{"formula": "MgNaRbO₂", "sg": "C2/c", "xc": "r2SCAN", "remark": "without LO-TO splitting", "top zone-centre optical mode [cm^-1]": 572}
{"formula": "K₂RbFrOCl₂", "sg": "I4mm", "xc": "PBEsol", "remark": "without LO-TO splitting", "top zone-centre optical mode [cm^-1]": 272}
{"formula": "Ni₃Ge", "sg": "P6₃/mmc", "xc": "PBEsol", "near-Fermi-level density of states (DOS, window half-width ≈ 0.2 eV) [states/eV per atom]": 0.682}
{"formula": "W₂Ta₂S₇Se", "sg": "P3m1", "xc": "HSE12", "near-Fermi-level density of states (DOS, window half-width ≈ 0.4 eV) [states/eV per atom]": 0.320}
{"formula": "AlPtRhTi", "sg": "I4̄m2", "xc": "PBEsol", "lowest optical-branch frequency at the BZ center (negative for an imaginary mode) [cm^-1]": 100.5}
{"formula": "Sn₂Ag₄S₂Te₃Se", "sg": "P1", "xc": "r2SCAN", "V/N [Å³/atom]": 29.3}
{"formula": "CdSrCs₂Cl₆", "sg": "Fm3̄m", "case": "-0.8% biaxial strain in the (110) plane", "xc": "WC", "calculated band gap [eV]": 4.06}
{"formula": "MnFe3Co2Ni2", "sg": "C222", "xc": "PET-OMat-S (machine-learned potential)", "V/N [Å³/atom]": 11.2}
{"formula": "Li₂NaAs", "sg": "R3m", "xc": "PBEsol", "unit cell dimension a [angstrom]": 4.381, "lattice constant c [angstrom]": 14.89, "ρ_calc [g/cm^3]": 2.249, "mean nearest-neighbour distance [angstrom]": 2.617}
{"formula": "CuAu-type InAgS₂", "xc": "CAM-B3LYP", "calculated min. direct gap [eV]": 4.073, "experiment": "InAgS2 (chalcopyrite, I-42d): band gap = 1.9 eV"}
{"formula": "Na5LiCl3Br3", "sg": "P1", "xc": "BEEF-vdW", "remark": "doubtful: it includes the strain energy of another functional's geometry", "Li₂ClBr–Na₂ClBr mixing energy (P4̄m2 endmembers as reference) [meV per atom]": 4.278}
{"formula": "CdBeSe₂", "sg": "I4̄2d", "xc": "r2SCAN+D4", "V/N [Å³/atom]": 21.9}
{"formula": "SnGe₂", "sg": "P3̄m1", "xc": "BEEF-vdW", "V/N [Å³/atom]": 28.6}
{"formula": "ZnCaBaTe₃", "sg": "Cmcm", "xc": "PBEsol", "hole conductivity effective mass (directional harmonic mean) [m₀]": 0.312}
{"formula": "NbMo2Pt", "sg": "Ama2", "xc": "PBEsol", "lowest optical-branch frequency at the BZ center (negative for an imaginary mode) [cm^-1]": 73.47}
{"formula": "GaZnCoAg", "sg": "F4̄3m", "xc": "HSE06", "formation energy [eV per atom]": -0.09}